DFT results

Calculations on a C vacancy near the 4H-SiC/nitrided SiO2 interface, polar faces (3.8 Å into the 4H-SiC from interface 1, the Si face, (0001), of 4H-SiC against nitrided SiO2, at a site bonded to 4 Si) with HSE (remark: one site in one model; a metastable level; this method missed its lab check) yield a Fermi level above the 4H-SiC VBM at which charge states 0 and -1 have equal formation energy of 2.67 eV, a 0/-1 transition level below the CBM of 4H-SiC of 0.46 eV, a (0/-1) charge transition level above the VBM of amorphous SiO2 of 5.19 eV, an E_c − E(0/-1), amorphous SiO2 of 2.29 eV, a Fermi level above the 4H-SiC VBM at which charge states -1 and -2 have equal formation energy of 2.49 eV and a -1/-2 transition level below the CBM of 4H-SiC of 0.64 eV.